Sb₂OS₂, nanosheet, in-plane uniaxial ε = +1.2%, ⊥ shortest lattice translation; DFT (PBEsol); VBM depth below vacuum: 5.36 eV
MgZnPI, nanosheet; PBE+D3(BJ) (remark: doubtful); VBM depth below vacuum: 3.29 eV
GeSb2Se4, sheet; MS2 (remark: doubtful); VBM depth below vacuum: 4.91 eV
Sb₂Te₃, nanosheet, biaxial strain ε∥ = +2%; DFT (r2SCAN); VBM depth below vacuum: 5.26 eV
In4Ga2Se5S, sheet, -1.5% biaxial strain in its plane; PBE0@PBE (remark: doubtful); VBM depth below vacuum: 6.90 eV
indium scandium telluride (InScTe₃), nanosheet; DFT (PBEsol) (remark: doubtful); VBM depth below vacuum: 4.93 eV
tin sulfide (SnS₂), nanosheet; DFT (PBEsol); VBM depth below vacuum: 6.03 eV
WTiMoS6, sheet; optB86b-vdW; VBM depth below vacuum: 6.26 eV
In3SbTe6, sheet; hybrid DFT (HSE06) (remark: doubtful); VBM depth below vacuum: 5.59 eV
ScSbSeTe₂, nanosheet; DFT (r2SCAN) (remark: doubtful); VBM depth below vacuum: 6.00 eV
SnSSe, nanosheet; DFT (PBE); VBM depth below vacuum: 6.08 eV
SiSe₂, nanosheet; HSEsol; VBM depth below vacuum: 6.23 eV
titanium oxide (TiO₂), nanosheet; DFT (PBEsol); VBM depth below vacuum: 8.36 eV
Bi₃GaSe₃Te₃, nanosheet, in the unit cell of Bi₃SbSe₃Te₃; WC; VBM depth below vacuum: 5.53 eV
SnS, sheet, +3.2% uniaxial strain along a shortest lattice vector; DFT (PBE) (remark: doubtful: the k-points may have missed a band edge, or a crossing of bands); VBM depth below vacuum: 4.39 eV
molybdenum sulfide (MoS₂), nanosheet; DFT (LDA); VBM depth below vacuum: 6.16 eV
gallium selenide (GaSe), nanosheet; SCAN; VBM depth below vacuum: 6.03 eV
Bi2Te2S, sheet; PBE+D3 (remark: doubtful); VBM depth below vacuum: 5.35 eV
Bi2Sb2SeTe5, sheet; PBE+D3(BJ); VBM depth below vacuum: 5.13 eV
ordered MoS₀.₅Se₁.₅, nanosheet, biaxial strain ε∥ = +0.8%; optB86b-vdW (remark: doubtful); VBM depth below vacuum: 5.86 eV
Bi₃SbTe₆, nanosheet, biaxial strain ε∥ = -3%; DFT (r2SCAN); VBM depth below vacuum: 5.03 eV
ordered Sn₀.₅Ge₀.₅Bi₂Te₄, nanosheet, +2% uniaxial strain along the shortest lattice vector; hybrid DFT (HSE06); VBM depth below vacuum: 5.25 eV
WSSe, sheet; DFT (PBE) (remark: doubtful); VBM depth below vacuum: 5.76 eV
ordered W₀.₅Mo₀.₅SSe, nanosheet, biaxial strain ε∥ = +3.2%; DFT (PBE) (remark: doubtful); VBM depth below vacuum: 5.22 eV
cadmium lead oxide (CdPb₃O₄), nanosheet; RPBE (remark: doubtful); VBM depth below vacuum: 4.43 eV
platinum telluride (PtTe₂), nanosheet, εxx = +2.25%, other strain components zero, x ∥ shortest lattice vector; PBE0@PBE; VBM depth below vacuum: 5.38 eV
ordered W₀.₅Mo₀.₅Te₂, nanosheet; DFT (r2SCAN); VBM depth below vacuum: 4.93 eV
GeSe, nanosheet, biaxial strain ε∥ = +3%; RPBE (remark: doubtful: it relaxed to a cell whose proportions differ from the given one's by over 8%); VBM depth below vacuum: 5.06 eV
MoSeTe, nanosheet; DFT (PBEsol); VBM depth below vacuum: 5.07 eV
zirconium titanium tin selenide (ZrTiSnSe₆), nanosheet; DFT (PBEsol); VBM depth below vacuum: 5.58 eV
titanium sulfide (TiS₂), nanosheet; DFT (PBE); VBM depth below vacuum: 5.75 eV
PtSSe, nanosheet, biaxial strain ε∥ = +2.4%; DFT (PBEsol) (remark: doubtful); VBM depth below vacuum: 6.02 eV